Computed values

the transition state of the gas-phase ligand exchange In(CH3)3 + Si(CH3)3(N(CH3)2) → In(N(CH3)2)(CH3)2 + Si(CH3)4 (on the singlet potential energy surface) was studied in ωB97X-D3(BJ), where its Si-C distance (forming bond) equals 2.30 Å and its Si-C Mayer bond order (forming bond) equals 0.56.
Within B3LYP-D4/C-PCM, the second transition state in the aqueous cleavage of the Si-C bond of Si(OH)2F-CH3 (a cluster model of a low-k organosilicate) by HF with H3O⁺ (3 further explicit waters, etchant at 1 mol/L, its parts already together, associative path; at this point: Si-C breaks and H transfer) is found to have a Si-C distance (bond to the leaving group) of 2.030 Å and a magnitude of the imaginary frequency of 1208 cm-1.